triclinic Sc2W2BC2 (P1) was studied in OFR2, where its near-Fermi-level density of states (DOS, window half-width ≈ 0.4 eV) equals 0.427 states/eV per atom.

hexagonal Ti7P3 (P63mc) (lattice fixed to that of Sc7P3) was studied in GGA-PBEsol, where its near-Fermi-level density of states (DOS, window half-width ≈ 0.4 eV) equals 1.254 states/eV per atom.

tetragonal V4GaB (P4/mcc) was studied in GGA-PBEsol, where its near-Fermi-level density of states (DOS, window half-width ≈ 0.4 eV) equals 0.672 states/eV per atom.

Within GGA-PBEsol, trigonal Hf2SnV2S10 (P-3m1) (lattice fixed to that of Hf2SnV2Se10) is found to have a near-Fermi-level density of states (DOS, window half-width ≈ 0.4 eV) of 0.418 states/eV per atom, an electron spin polarization in an energy window around E_F of 82.85 % and a max. atomic spin moment m_s of 1.594 μ_B.